decomposition of chemisorbed or physisorbed TiI4 to surface-bound TiI3 and I on Si/Ti-terminated Ti5Si3(0001) by optB88-vdW//rev-vdW-DF2 (remark: the same calculation in rev-vdW-DF2 missed its lab check; the program warned about an electronic state; it probably has a faster way to split; no saddle, as the path falls straight to the products; further bonds break past the saddle; the top lies below the separated reactants or products) → barrier along the proposed path, relative to the adsorbed reactant -0.06 eV, E_max of the proposed path vs. gas-phase reactant -3.61 eV